Calculated properties

* PtSbTe (P213, No. 198), Sn dopant on a Pt site, 1 out of 8: HSE06 hybrid DFT substitution energy 2.00 eV
* Nb2C (P-3m1, No. 164), Sr dopant on a Nb site, 1 out of 18: HSE06 hybrid DFT substitution energy 5.36 eV
* hexagonal SnNi3, Li dopant on a Sn site, 1 out of 6: HSE06 hybrid DFT substitution energy 1.47 eV
* Zn2AgY5 (Fmmm, No. 69), Lu dopant on an Y site (15-fold site), 1 out of 20: HSE06 hybrid DFT substitution energy 0.06 eV
* Ti2HfN (Cmmm, No. 65), Pb dopant on a Ti site, 1 out of 18: r2SCAN meta-GGA substitution energy 3.29 eV
* Sn3Mg (I4/mmm, No. 139), In dopant on a Sn site (site 2 of 2), 1 out of 24: r2SCAN meta-GGA substitution energy -0.30 eV
* RuLaSbO6 (P312, No. 149), Fe dopant on a Ru site, 1 out of 6: r2SCAN+rVV10 substitution energy -1.63 eV
* Cu2BaO2 (I41/amd, No. 141), As dopant on an O site, 1 out of 12: DFT (PBEsol) substitution energy 3.83 eV